According to PET-OMat-S (machine-learned potential), a neutral arsenic-on-indium antisite defect (next to 2 P and 2 Sb) in orthorhombic In4P2AsSb (space group Amm2) (32-atom cell, from the pure elements) has a formation energy of 1.1 eV.
According to PBEsol, a neutral Hf vacancy in HfZrCN (space group R3m) (28-atom cell, from the pure elements) has a formation energy of 6.1 eV.
At the LDA level, a neutral germanium-on-zinc antisite defect in chalcopyrite zinc germanium diphosphide (32-atom cell, from the pure elements) (remark: doubtful: it includes the strain energy of another functional's geometry) shows a formation energy of 1.9 eV.
According to PET-OMat-S+D3(BJ) (machine-learned potential), a neutral vacancy on the aluminum sublattice in rhombohedral InAlPSb (space group R3m) (28-atom cell, from the pure elements) has a formation energy of 2.5 eV.
According to optB86b-vdW, a neutral hafnium-on-titanium antisite defect (site 2 of 2) in monoclinic HfTi2TaSi8 (space group Pm) (24-atom cell, from the pure elements) (remark: doubtful: it includes the strain energy of another functional's geometry) has a formation energy of 0.1 eV.
At the SevenNet-0+D3(BJ) (machine-learned potential) level, a neutral Al vacancy (next to 1 P and 3 Sb) in Al2PSb (space group R3m) (28-atom cell, from the pure elements) shows a formation energy of 0.9 eV.
According to PET-OMAD-S (machine-learned potential), a neutral vacancy on the nitrogen sublattice (site 4 of 6) in orthorhombic Y3Sc2InN6 (space group Pmm2) (24-atom cell, from the pure elements) has a formation energy of 2.5 eV.
At the PET-OMat-S (machine-learned potential) level, a neutral Se-on-S antisite in SnSSe (space group Imma) (24-atom cell, from the pure elements) shows a formation energy of 0.1 eV.
According to rSCAN, a neutral vacancy on the aluminum sublattice (site 1 of 2) in trigonal Ga2AlP3 (space group P3m1) (36-atom cell, from the pure elements) (remark: doubtful: it includes the strain energy of another functional's geometry) has a formation energy of 5.5 eV.
According to LDA, a neutral In vacancy in AlInO3 (space group R3c) (40-atom cell, from the pure elements) (remark: doubtful: it includes the strain energy of another functional's geometry) has a formation energy of 9.0 eV.
According to PBEsol, a neutral zinc-on-magnesium antisite defect in trigonal MgZn2Se3 (space group P3m1) (24-atom cell, from the pure elements) has a formation energy of 1.0 eV.
According to PBEsol, a neutral vacancy on the fluorine sublattice in trigonal Cs2LiGaF6 (space group P-3m1) (30-atom cell, from the pure elements) has a formation energy of 5.5 eV.